First-principles data

crystal  symmetry  case  method  remark  formation energy with the Fermi level at midgap [eV]
Cu2 Hg1 Se2 Sn1 Te2  C2, no. 5  $\mathrm{V_{Cu}}$, under the most favorable growth conditions for the defect  r²SCAN+rVV10 with HSE06 band edges  -  0.28
Sb2S3  C2/m  S vacancy, site 4i at 0.43 0 0.15, in the growth that favours it most  r²SCAN+rVV10 with HSE06 band edges  further charges may be stable  0.69
S1 Se7 Zn8  F$\bar{4}$3m, no. 216  $\mathrm{F_{Se}}$, Wyckoff position 24g (0.5, 0.25, 0.25), chemical potential limit giving the lowest defect formation energy  r²SCAN with HSE06 band edges  -  1.09
AgCuAl2Te4  I-4  Al on Cu's site, in the growth that favours it most  r²SCAN+rVV10 with HSE06 band edges  -  1.81
Mg4 S1 Se2 Te1  P$\bar{4}$m2, no. 115  $\mathrm{V_{Se}}$, under the most favorable growth conditions for the defect  r²SCAN+rVV10 with HSE06 band edges  further charges may be stable  1.58
wurtzite CdSe  P63mc  Cr on Cd's site, in the growth that favours it most  r²SCAN+rVV10 with HSE06 band edges  -  0.90
S4 Y2 Zn1  Pnma, no. 62  $\mathrm{Y_{i}}$, under the most favorable growth conditions for the defect  r²SCAN with HSE06 band edges  further charges may be stable  0.54
orthorhombic Lu$_2$Mo$_3$O$_{12}$  -  $\mathrm{V_{O}}$, 8d (0.24, 0.32, 0.48), at the defect's most favourable chemical potentials  r²SCAN with HSE06 band edges  -  1.04
Ga2 P4 Sr3  C2/c, no. 15  $\mathrm{Sr_{Ga}}$, under the most favorable growth conditions for the defect  r²SCAN with HSE06 band edges  -  1.87
Ca1 O10 S3  P2$_1$/c, no. 14  $\mathrm{N_{O}}$, crystallographic site 4e at (0.18, 0.65, 0.35), synthesis conditions most favoring the defect  r²SCAN with HSE06 band edges  -  1.92
CaIn2S4  Cccm  In on Ca's site, in the growth that favours it most  r²SCAN with HSE06 band edges  -  1.15
Na2 Pt1 Se2  Cmc2$_1$, no. 36  $\mathrm{V_{Se}}$, Wyck. 4a, frac. coords. 0 0.05 0.26, most defect-favoring growth limit  r²SCAN with HSE06 band edges  further charges may be stable  1.82
3R-CuRhO$_2$  -  $\mathrm{H_{i}}$, under the most favorable growth conditions for the defect  r²SCAN with HSE06 band edges  -  1.59
Ba2 S4 Ti1  P2$_1$/m, no. 11  $\mathrm{Cr_{Ti}}$, under the most favorable growth conditions for the defect  r²SCAN+rVV10 with HSE06 band edges  -  0.33
B1 S2  P2$_1$/c, no. 14  $\mathrm{V_{S}}$, crystallographic site 4e at (0.39, 0.74, 0.78), synthesis conditions most favoring the defect  r²SCAN+rVV10 with HSE06 band edges  -  0.87
ScO2  C2/m  S on O's site, site 4i at 0.4 0 0.55, in equilibrium with the phases into which the crystal would decompose  r²SCAN with HSE06 band edges  further charges may be stable  9.06
BiTaO4  Pnna  Cl on O's site, site 8e at 0.14 0.7 0.01, in the growth that favours it most  r²SCAN with HSE06 band edges  further charges may be stable  1.03
Cd1 Cu2 S2 Si1 Te2  Fmm2, no. 42  $\mathrm{N_{S}}$, under the most favorable growth conditions for the defect  r²SCAN with HSE06 band edges  -  2.73
A-type Dy$_2$O$_3$  -  $\mathrm{Mg_{Dy}}$, under the most favorable growth conditions for the defect  r²SCAN with HSE06 band edges  further charges may be stable  -0.06
Be1 Cd3 S4  P$\bar{4}$3m, no. 215  $\mathrm{In_{Cd}}$, under the most favorable growth conditions for the defect  r²SCAN with HSE06 band edges  further charges may be stable  -0.43
Cu1 La3 S7 Si1  P6$_3$, no. 173  $\mathrm{Al_{Si}}$, under the most favorable growth conditions for the defect  r²SCAN with HSE06 band edges  further charges may be stable  -0.55
Ge2 O6 Ti1  C2/c, no. 15  vanadium dopant on a Ti site, under the most favorable growth conditions for the defect  r²SCAN with HSE06 band edges  further charges may be stable  0.34
K3ErSi3O8(OH)2  Pnma  Ba on K's site, site 4c at 0.13 0.25 0.08, in the growth that favours it most  r²SCAN with HSE06 band edges  -  0.38
Cd4TeSeS2  I-42m  Se vacancy, in the growth that favours it most  r²SCAN+rVV10 with HSE06 band edges  further charges may be stable  1.27